First-principles data

Calculations on La4PdSeO2 (P2/m) with mBEEF yield a density of states within about 0.4 eV of the Fermi energy of 0.546 states/eV per atom.

With PBEsol, we obtain for Ti2SiSb3 (P-4m2) a density of states within about 0.4 eV of the Fermi energy of 0.395 states/eV per atom.

With r2SCAN, we obtain for a neutral Mn vacancy in CuMnSnSe4 (Imma) (28-atom cell) a density of states within about 0.4 eV of the Fermi energy of 0.410 states/eV per atom, a spin polarization ratio near the Fermi energy of 39.51 %, a total magnetic moment per cell of 9.099 μ_B and a largest on-site spin moment of 4.064 μ_B.

Calculations on a neutral Pd-on-In antisite in Mg3Rh2PdIn3 (P-62m) (27-atom cell) with LDA yield a density of states within about 0.4 eV of the Fermi energy of 0.470 states/eV per atom.

With LDA, we obtain for neutral antisite C on the Ni sublattice in scandium cobalt nickel carbide ScCo2NiC (P4/mmm) (30-atom cell) a density of states within about 0.4 eV of the Fermi energy of 0.647 states/eV per atom.

Calculations on a substitutional Ag impurity at the Al site in MAX-phase Ti2AlN (12.5% Ag) with PBEsol yield a density of states within about 0.4 eV of the Fermi energy of 0.462 states/eV per atom.

With MVS, we obtain for neutral antisite Mg on the Rh sublattice in MgRh2Ga4 intermetallic (P42/mnm) (28-atom cell) a density of states within about 0.4 eV of the Fermi energy of 0.327 states/eV per atom.

Calculations on Sb substituting for Ge in Ba4GeP (Fddd) (1 in 4) with LDA yield a density of states within about 0.4 eV of the Fermi energy of 1.056 states/eV per atom.

With r2SCAN+rVV10, we obtain for WPt2Ni2 (C2/m) a density of states within about 0.4 eV of the Fermi energy of 0.830 states/eV per atom.

With HSE06, we obtain for RuCo2CuAl4 intermetallic (R-3m) a density of states within about 0.4 eV of the Fermi energy of 0.463 states/eV per atom.

Experiment gives MgCe (Pm-3m) an ordered moment of 1.85 μB (CsCl type, for Ce, 4.2 K). Calculations on MgCe intermetallic (Pm-3m) with PBEsol yield a density of states within about 0.4 eV of the Fermi energy of 5.487 states/eV per atom, a spin polarization ratio near the Fermi energy of 42.44 % and a largest on-site spin moment of 0.539 μ_B.

Calculations on Sb substituting for Zr (12-fold site) in Zr5Te4 (I4/m) (1 in 15) with PBEsol yield a density of states within about 0.4 eV of the Fermi energy of 0.566 states/eV per atom.

Calculations on CaZnAl intermetallic (C2/m) with PBEsol yield a density of states within about 0.4 eV of the Fermi energy of 0.478 states/eV per atom.

Calculations on Ti substituting for Ta in Ta2NbGa2 (P4/mbm) (1 in 12) with r2SCAN+SOC yield a density of states within about 0.4 eV of the Fermi energy of 0.388 states/eV per atom.

Calculations on the hafnium niobium chromium nitride HfNb2Cr2N5 (R3m) with r2SCAN (remark: doubtful: the cells may differ in a second way, such as a distortion that only some of them made, so their differences needn't come from the stated change) yield a density of states within about 0.4 eV of the Fermi energy of 0.375 states/eV per atom and a spin polarization ratio near the Fermi energy of 12.98 %.

With HSE12, we obtain for a neutral Fe vacancy in Y2Fe2CSi2 (C2/m) (28-atom cell) a density of states within about 0.4 eV of the Fermi energy of 0.258 states/eV per atom.

With r2SCAN, we obtain for a substitutional Lu impurity at the Y site in YRhAu2 intermetallic (P4/mmm) (1 in 8) a density of states within about 0.4 eV of the Fermi energy of 0.176 states/eV per atom.

Calculations on Y6AsBi2Sb3 (C2) with PBEsol yield a density of states within about 0.4 eV of the Fermi energy of 0.177 states/eV per atom and a formation energy referenced to the C2/m phases of Y6AsSb5 and Y6AsBi5 of 1.864 meV/atom.

With HISS, we obtain for CaYPd6 intermetallic (P-6m2) a density of states within about 0.4 eV of the Fermi energy of 0.240 states/eV per atom.

With HSE06, we obtain for neutral antisite Ge on the Fe sublattice (site 2 of 2) in iron aluminum germanide Fe6AlGe (P-6m2) (24-atom cell) a density of states within about 0.4 eV of the Fermi energy of 0.317 states/eV per atom, a spin polarization ratio near the Fermi energy of -26.66 %, a total magnetic moment per cell of 46.9 μ_B and a largest on-site spin moment of 2.972 μ_B.

With HISS, we obtain for a substitutional Ta impurity at the Sc site in scandium carbide Sc2C (P-3m1) (1 in 18) a density of states within about 0.4 eV of the Fermi energy of 0.540 states/eV per atom.

With r2SCAN+rVV10, we obtain for P substituting for Se (site 2 of 2) in Nb2MoSe2Te4 (P3m1) (12.5% P) (remark: doubtful: the cells may differ in a second way, such as a distortion that only some of them made, so their differences needn't come from the stated change) a density of states within about 0.4 eV of the Fermi energy of 0.587 states/eV per atom.

Calculations on NiSiGe (P4/mmm) with HSE06 yield a density of states within about 0.4 eV of the Fermi energy of 0.245 states/eV per atom.

Calculations on TiSn2TaSe6S2 (Pm) with SOGGA yield a density of states within about 0.4 eV of the Fermi energy of 0.291 states/eV per atom.

With HSE06, we obtain for the plutonium hydride PuH3 (P-3m1) (remark: doubtful) a density of states within about 0.4 eV of the Fermi energy of 0.004 states/eV per atom and a largest on-site spin moment of 4.167 μ_B.

With r2SCAN, we obtain for the copper silver indium telluride CuAg3In4Te8 (R3m) a density of states within about 0.4 eV of the Fermi energy of 0.156 states/eV per atom and a formation energy referenced to the R3m phases of CuInTe2 and AgInTe2 of 0.223 meV/atom.

With r2SCAN, we obtain for Ca2Mg3InZn8 intermetallic (P-4m2) (remark: doubtful) a density of states within about 0.4 eV of the Fermi energy of 0.272 states/eV per atom.

Calculations on a neutral Hf vacancy in Hf4GeSi (I422) (24-atom cell) with r2SCAN yield a density of states within about 0.4 eV of the Fermi energy of 0.627 states/eV per atom.

Calculations on a substitutional Si impurity at the Ga site (site 1 of 5) in SrZn3Ga9 intermetallic (C2/m) (5.56% Si) with optPBE-vdW yield a density of states within about 0.4 eV of the Fermi energy of 0.342 states/eV per atom.

Calculations on IrPt2Al3 intermetallic (Fmmm) with r2SCAN yield a density of states within about 0.4 eV of the Fermi energy of 0.206 states/eV per atom.

Calculations on Cu3AsS2Se2 (Fmm2) with SOGGA yield a density of states within about 0.4 eV of the Fermi energy of 0.326 states/eV per atom.

With HSE06, we obtain for Zr substituting for Nb (8-fold site) in Nb6Si5 (C2/c) (1 in 24) a density of states within about 0.4 eV of the Fermi energy of 0.400 states/eV per atom.